Computed values

| formula | space group | system | functional | result |
|---|---|---|---|---|
| MgCd2Se2S | No. 36 | - | Boltzmann equation in r2SCAN+rVV10 | wave-like tunneling fraction of the lattice thermal conductivity at 300 K from the Boltzmann transport equation with r2SCAN 2.22 %; r2SCAN Boltzmann-transport lattice thermal conductivity anisotropy (highest/lowest direction) at 300 K 1.14; lowest principal lattice thermal conductivity at 300 K from the phonon Boltzmann equation with r2SCAN force constants 3.89 W/m-K; mean phonon Γ/ω at 300 K (r2SCAN BTE) 1.76 %; orientation-averaged phonon thermal conductivity at 300 K from r²SCAN Boltzmann transport calculations 4.15 W/m-K |
| Zr6C5 | C2/m | - | anisotropic Eliashberg theory in r2SCAN | r2SCAN superconducting critical temperature from the anisotropic Eliashberg equations 0.0 K |
| NiFeS4 | P21/c | - | time-dependent r2SCAN | TDDFT principal electron energy-loss peak position 24.0 eV |
| Ag2CdSiSe4 | No. 82 | - | r2SCAN+rVV10 | formation energy per atom -0.42 eV/atom |
| zinc-blende AlP | F-43m | - | r2SCAN+rVV10 | largest eigenvalue of κ_lat (r2SCAN, phonon BTE, T = 300 K) 105.92 W/m-K |
| LaZnGa3 | No. 107 | (110) slab | r²SCAN | work function Φ 3.68 eV |
| BaSrZrSnO6 | No. 216 | - | r2SCAN+rVV10 | total magnetic moment per atom 0.00 Bohr magnetons per atom |
| In3WO7 | No. 63 | - | HSE06 | calculated bandgap 0.00 eV |